face-centered cubic Au, biaxial ε$_∥$ = -2%, (001) plane | DFT-r2SCAN | ρλ perpendicular to the c-axis: 8.505 10⁻¹⁶ Ω m² | ρλ figure of merit for c-axis transport: 8.274 10⁻¹⁶ Ω m² | mean in-plane stress σ$_∥$ (positive = tensile): -1.914 GPa
gamma-TiAl [P4/mmm, no. 123], biaxial ε$_∥$ = -1.5%, (001) plane | DFT-PBEsol | ρλ perpendicular to the c-axis: 7.719 10⁻¹⁶ Ω m² | ρλ figure of merit for c-axis transport: 9.691 10⁻¹⁶ Ω m² | mean in-plane stress σ$_∥$ (positive = tensile): -2.489 GPa
NiAs-type ScTe, under uniaxial strain of -1.2% in the [0001] direction | DFT-PBEsol | ρλ perpendicular to the c-axis: 23.26 10⁻¹⁶ Ω m² | ρλ figure of merit for c-axis transport: 12.34 10⁻¹⁶ Ω m² | E$_{strain}$: 0.627 meV per atom | σ (uniaxial, tension positive): -0.634 GPa
dhcp Ag | DFT-PBEsol | ρλ perpendicular to the c-axis: 8.315 10⁻¹⁶ Ω m² | ρλ figure of merit for c-axis transport: 8.743 10⁻¹⁶ Ω m²
Au1 Mg1 [P4/nmm, no. 129] | DFT-r2SCAN | ρλ perpendicular to the c-axis: 9.113 10⁻¹⁶ Ω m² | ρλ figure of merit for c-axis transport: 11.22 10⁻¹⁶ Ω m²
Ta2Mo3 [R-3m] | DFT-PBEsol | ρλ perpendicular to the c-axis: 8.243 10⁻¹⁶ Ω m² | ρλ figure of merit for c-axis transport: 10.56 10⁻¹⁶ Ω m² | Hill-averaged Poisson ratio: 0.319 | longitudinal sound speed in the polycrystalline material: 5.418 km s⁻¹ | polycrystalline shear wave velocity: 2.794 km s⁻¹ | Debye temperature derived from elastic moduli: 368.4 K
β-tin Si | PW91 | ρλ perpendicular to the c-axis: 6.394 10⁻¹⁶ Ω m² | ρλ figure of merit for c-axis transport: 6.344 10⁻¹⁶ Ω m²
SrGe2 [P6/mmm] | DFT-PBEsol | ρλ perpendicular to the c-axis: 12.39 10⁻¹⁶ Ω m² | ρλ figure of merit for c-axis transport: 26.66 10⁻¹⁶ Ω m²
Au1 Pt1 [R$\bar{3}$m, no. 166] | DFT-PBE | ρλ perpendicular to the c-axis: 7.504 10⁻¹⁶ Ω m² | ρλ figure of merit for c-axis transport: 11.08 10⁻¹⁶ Ω m²
CaC2-type YC$_2$ | DFT-r2SCAN | ρλ perpendicular to the c-axis: 12.57 10⁻¹⁶ Ω m² | ρλ figure of merit for c-axis transport: 8.155 10⁻¹⁶ Ω m²
C2 Hf2 N1 Ti1 [P$\bar{3}$m1, no. 164] | DFT-PBEsol | ρλ perpendicular to the c-axis: 12.41 10⁻¹⁶ Ω m² | ρλ figure of merit for c-axis transport: 25.32 10⁻¹⁶ Ω m² | Hill-averaged Poisson ratio: 0.194 | longitudinal sound speed in the polycrystalline material: 6.954 km s⁻¹ | polycrystalline shear wave velocity: 4.286 km s⁻¹ | Debye temperature derived from elastic moduli: 628.3 K
hcp Li, under uniaxial strain of +3% in the [0001] direction | DFT-PBE | ρλ perpendicular to the c-axis: 9.289 10⁻¹⁶ Ω m² | ρλ figure of merit for c-axis transport: 10.81 10⁻¹⁶ Ω m²
ordered Hf$_{0.5}$Ti$_{0.5}$N [R3m, no. 160], keeping the HfZrN$_2$ lattice | DFT-PBEsol | ρλ perpendicular to the c-axis: 13.89 10⁻¹⁶ Ω m² | ρλ figure of merit for c-axis transport: 13.39 10⁻¹⁶ Ω m²
Ge1 Pt1 [P6$_3$/mmc, no. 194] | DFT-PBEsol | ρλ perpendicular to the c-axis: 7.575 10⁻¹⁶ Ω m² | ρλ figure of merit for c-axis transport: 10.54 10⁻¹⁶ Ω m²
RuMo [R-3m] | DFT-PBE | ρλ perpendicular to the c-axis: 4.228 10⁻¹⁶ Ω m² | ρλ figure of merit for c-axis transport: 6.332 10⁻¹⁶ Ω m²
Al1 Nb1 [I4$_1$/amd, no. 141] | DFT-r2SCAN | ρλ perpendicular to the c-axis: 17.92 10⁻¹⁶ Ω m² | ρλ figure of merit for c-axis transport: 8.241 10⁻¹⁶ Ω m²